Computed values

Within PBEsol with spin–orbit coupling + Landauer transport, O at the coherent twin boundary of a Σ3 (111)[1-10] symmetric tilt bicrystal of fcc Ir (substitutional at Ir site, 5.21 solute atoms/nm²) (remark: the same calculation in r2SCAN missed its lab check on pure metals' clean boundaries; may not be converged) is found to have an excess specific resistance relative to the clean boundary of 0.628 fΩ m², an AR of 0.765 fΩ m², a 1 − T̄ (T̄ = mean electron transmission probability) of 58.1 % and an area-normalised Landauer conductance, G/A of 0.7595 ×10¹⁵ S/m².
Within PBEsol + Landauer transport, Ag at the Σ3 (112) coherent twin (symmetric tilt about [1-10]) in bcc W (substitutional at W site, 8.13 solute atoms/nm²) (remark: the same calculation in r2SCAN missed its lab check on pure metals' clean boundaries; the solute changed the boundary's structure; may not be converged) is found to have an excess specific resistance relative to the clean boundary of 0.449 fΩ m², an AR of 1.41 fΩ m², a 1 − T̄ (T̄ = mean electron transmission probability) of 56.6 % and an area-normalised Landauer conductance, G/A of 0.4003 ×10¹⁵ S/m².
Ni in the Σ = 5 (310) symmetric tilt boundary of fcc Al, tilt axis [001] (interstitial occupancy, solute areal density of 0.99×10¹⁴ cm⁻²) was studied in LAK + Landauer transport (remark: the same calculation in r2SCAN missed its lab check on pure metals' clean boundaries; may not be converged), where its excess specific resistance relative to the clean boundary equals 0.025 fΩ m², its AR equals 0.375 fΩ m², its 1 − T̄ (T̄ = mean electron transmission probability) equals 34.6 % and its area-normalised Landauer conductance, G/A equals 0.9218 ×10¹⁵ S/m².
Within PBEsol + Landauer transport, the fcc Cu Σ5(001) twist GB with Mn solute (substitutional at Cu site, 1.56 solute atoms/nm²) (remark: the same calculation in r2SCAN missed its lab check on pure metals' clean boundaries; what a magnetic solute adds depends strongly on the functional; may not be converged) is found to have an excess specific resistance relative to the clean boundary of 0.058 fΩ m², an AR of 0.219 fΩ m², a 1 − T̄ (T̄ = mean electron transmission probability) of 19.5 % and an area-normalised Landauer conductance, G/A of 0.8935 ×10¹⁵ S/m².
a symmetric Σ7 (321)[-111] tilt grain boundary in NiAl (CsCl structure) decorated with Cu on Al sites (number of solute atoms per unit GB area = 3.26 nm⁻²) was studied in PBEsol + Landauer transport (remark: the same calculation in r2SCAN missed its lab check on pure metals' clean boundaries; may not be converged), where its excess specific resistance relative to the clean boundary equals 0.074 fΩ m², its AR equals 0.784 fΩ m², its 1 − T̄ (T̄ = mean electron transmission probability) equals 45.1 % and its area-normalised Landauer conductance, G/A equals 0.5758 ×10¹⁵ S/m².
Within PBEsol + Landauer transport, Ru substituting for Ni at the (111) twin boundary in MnP-type NiSi (2.63 solute atoms per nm²) (remark: the same calculation in r2SCAN missed its lab check on pure metals' clean boundaries; may not be converged) is found to have an excess specific resistance relative to the clean boundary of 0.030 fΩ m², an AR of 1.50 fΩ m², a 1 − T̄ (T̄ = mean electron transmission probability) of 48.2 % and an area-normalised Landauer conductance, G/A of 0.3219 ×10¹⁵ S/m².
Within LAK + Landauer transport, Ni substituting for Cu at the Σ5 (310)[001] symmetric tilt grain boundary in θ-CuAl2 (1.1 solute atoms per nm²) (remark: the same calculation in r2SCAN missed its lab check on pure metals' clean boundaries; may include another fault beside the boundary; may not be converged) is found to have an excess specific resistance relative to the clean boundary of 0.011 fΩ m², an AR of 0.535 fΩ m², a 1 − T̄ (T̄ = mean electron transmission probability) of 32.7 % and an area-normalised Landauer conductance, G/A of 0.6119 ×10¹⁵ S/m².
a symmetric Σ7 (321)[-111] tilt grain boundary in RuAl (CsCl structure) decorated with Co on Al sites (number of solute atoms per unit GB area = 1.0 nm⁻²) was studied in r²SCAN + Landauer transport (remark: this method missed its lab check on pure metals' clean boundaries; what a magnetic solute adds depends strongly on the functional; may not be converged), where its excess specific resistance relative to the clean boundary equals -0.040 fΩ m², its AR equals 1.07 fΩ m², its 1 − T̄ (T̄ = mean electron transmission probability) equals 59.5 % and its area-normalised Landauer conductance, G/A equals 0.5537 ×10¹⁵ S/m².
Zn at the Σ5 (001) twist grain boundary in bcc Mo (substituting for Mo, 2.01 solute atoms per nm²) was studied in LAK + Landauer transport (remark: the same calculation in r2SCAN missed its lab check on pure metals' clean boundaries; may not be converged), where its excess specific resistance relative to the clean boundary equals 0.080 fΩ m², its AR equals 1.27 fΩ m², its 1 − T̄ (T̄ = mean electron transmission probability) equals 60.3 % and its area-normalised Landauer conductance, G/A equals 0.4741 ×10¹⁵ S/m².
the Ni-doped Σ9 (221)[1-10] symmetric tilt grain boundary in fcc Rh (substitutional at Rh site, 2.31 solute atoms/nm²) was studied in r²SCAN + Landauer transport (remark: this method missed its lab check on pure metals' clean boundaries; what a magnetic solute adds depends strongly on the functional; the functionals differ on the solute's moment; may not be converged), where its excess specific resistance relative to the clean boundary equals 0.051 fΩ m², its AR equals 0.455 fΩ m², its 1 − T̄ (T̄ = mean electron transmission probability) equals 50.7 % and its area-normalised Landauer conductance, G/A equals 1.113 ×10¹⁵ S/m².